At the HSE06 level, Pb substituting for In (site 2 of 2) in In3GaAs2Sb2 in Pmm2 (1 in 12) shows a calculated ε(lowest unoccupied) − ε(highest occupied) of 0.000 eV.
At the PBEsol+D3(BJ) level, O substituting for N in Ga3AlN3P in R3m (1 in 12) shows a calculated ε(lowest unoccupied) − ε(highest occupied) of 0.000 eV.
At the r²SCAN level, the neutral point defect V_Se (site 2 of 4) in Pb7SnSe8 in No. 2 (simulation box of 32 atoms) shows a calculated ε(lowest unoccupied) − ε(highest occupied) of 0.142 eV.
According to optPBE-vdW, Zn substituting for Pd in TiPdSi in Pnma (1 in 16) has a calculated ε(lowest unoccupied) − ε(highest occupied) of 0.000 eV.
According to r²SCAN, the point defect Ti_Cu in ilmenite-type CuVO3 in No. 148 (1 in every 8 substituted) has a calculated ε(lowest unoccupied) − ε(highest occupied) of 0.130 eV.
At the optPBE-vdW level, the point defect Bi_Zn in stannite-type Cu2ZnSiTe4 (1 in every 4 substituted) shows a calculated ε(lowest unoccupied) − ε(highest occupied) of 0.000 eV.
According to HSE06, the neutral point defect V_O (next to 2 Ir and 4 Li) in Li3IrO4 in No. 2 (simulation box of 32 atoms) has a calculated ε(lowest unoccupied) − ε(highest occupied) of 1.294 eV, a total magnetic moment per cell of 0.000 μ_B and a max. atomic spin moment ms of 1.378 μ_B.
According to DD-r2SCANH, the point defect Ge_P in PH4I in No. 129 (1 in every 8 substituted) has a calculated ε(lowest unoccupied) − ε(highest occupied) of 0.000 eV, a total magnetic moment per cell of 1 μ_B and a max. atomic spin moment ms of 0.094 μ_B.
According to vdW-DF-C09, the point defect Zr_I (site 2 of 4) in NaAuI4O12 in No. 1 (1 in every 8 substituted) has a calculated ε(lowest unoccupied) − ε(highest occupied) of 0.347 eV.
According to LDA, a neutral Sb vacancy (site 2 of 5) in In5AlPSb5 in P1 (36-atom cell) has a calculated ε(lowest unoccupied) − ε(highest occupied) of 0.000 eV.
According to HSE06, the neutral point defect Te_I in a sheet of CoTeI (simulation box of 36 atoms) (remark: doubtful: the moment doesn't fit the electron count, so bands are partly filled on this k-mesh) has a calculated ε(lowest unoccupied) − ε(highest occupied) of 0.000 eV, a total magnetic moment per cell of 4.157 μ_B and a max. atomic spin moment ms of 0.992 μ_B.
According to r²SCAN, the neutral point defect Sb_Al (next to 1 As and 3 P) in Al4PAsSb2 in No. 160 (simulation box of 32 atoms) has a calculated ε(lowest unoccupied) − ε(highest occupied) of 0.000 eV.
According to HSE06, the point defect Ga_Mg in MgVO3 in No. 63 (1 in every 6 substituted) has a calculated ε(lowest unoccupied) − ε(highest occupied) of 1.681 eV, a total magnetic moment per cell of 7 μ_B and a max. atomic spin moment ms of 1.514 μ_B.
At the HISS level, the point defect Fe_Mo in La2MoO5 in No. 87 (1 in every 4 substituted) shows a calculated ε(lowest unoccupied) − ε(highest occupied) of 0.000 eV, a total magnetic moment per cell of 2 μ_B and a max. atomic spin moment ms of 1.543 μ_B.
At the DD-r2SCANH level, a neutral Ga vacancy (site 2 of 6) in Ga8N7P in Cm (32-atom cell) shows a calculated ε(lowest unoccupied) − ε(highest occupied) of 0.000 eV, a total magnetic moment per cell of 1 μ_B and a max. atomic spin moment ms of 0.213 μ_B.
At the PBEsol level, the point defect Cd_Ag in CsAgTeS3 in No. 14 (1 in every 4 substituted) shows a calculated ε(lowest unoccupied) − ε(highest occupied) of 0.000 eV.
According to HSE06, the neutral point defect As_In (site 4 of 6) in In6P3AsSb2 in No. 6 (simulation box of 24 atoms) has a calculated ε(lowest unoccupied) − ε(highest occupied) of 0.000 eV.
According to DD-PBE0, the neutral point defect V_Sb (site 1 of 4) in In2Al5Sb7 in No. 44 (simulation box of 28 atoms) (remark: doubtful: a missing or small moment may come from starting with too little spin, or none) has a calculated ε(lowest unoccupied) − ε(highest occupied) of 0.000 eV, a total magnetic moment per cell of 0.000 μ_B and a max. atomic spin moment ms of 0.000 μ_B.
At the CAM-B3LYP level, Li2MoOF5 in No. 8 shows a calculated ε(lowest unoccupied) − ε(highest occupied) of 6.865 eV.
At the HSE06+D3(BJ) level, Sc substituting for Zr in ZrTe5 in Cmcm (1 in 6) shows a calculated ε(lowest unoccupied) − ε(highest occupied) of 0.000 eV.
According to LDA, the point defect O_F in RbScHgF6 in No. 149 (x_O = 5.56%) has a calculated ε(lowest unoccupied) − ε(highest occupied) of 0.220 eV.
At the HSE06 level, the point defect In_Sn (site 5 of 6) in Sn3Ge3Si in No. 8 (1 in every 18 substituted) shows a calculated ε(lowest unoccupied) − ε(highest occupied) of 0.000 eV.
According to BEEF-vdW, the point defect Sb_Mg in MgB4 in No. 62 (x_Sb = 25%) has a calculated ε(lowest unoccupied) − ε(highest occupied) of 0.000 eV.
According to DD-PBE0, the point defect Cu_Sn in SnO in No. 29 (1 in every 16 substituted) has a calculated ε(lowest unoccupied) − ε(highest occupied) of 1.375 eV, a total magnetic moment per cell of 1 μ_B and a max. atomic spin moment ms of 0.656 μ_B.